Simulation summary

According to HSE12, TiPt₂Al [P4/mmm, No. 123] has a calculated band gap Eg of 0.00 eV. At the DFT-r2SCAN level, ordered FeSi₀.₂₅Ge₀.₇₅ [Cm, No. 8] (without spin polarization) shows a calculated band gap Eg of 0.00 eV. At the DFT-HSE06 level, K₆GaBAs₄ [C2, No. 5] shows a calculated band gap Eg of 1.70 eV. According to DFT-HSE06, La3AsS3 [P21/m] has a calculated band gap Eg of 0.81 eV.